| compound | symmetry | theory | result |
|---|---|---|---|
| Ge2 Y3 Zn1 | Pnma, no. 62 | DFT (r2SCAN) | Y 4d PDOS per atom integrated over occupied states 2.1; band center ε_4d − EF of occupied Y states -1.93 eV; Zn 3d PDOS per atom integrated over occupied states 9.9; band center ε_3d − EF of occupied Zn states -7.70 eV; Ge 4s PDOS per atom integrated over occupied states 1.4; band center ε_4s − EF of occupied Ge states -8.73 eV |
| Co2NiGe2 | Pmma | DFT (r2SCAN) | K0 191 GPa |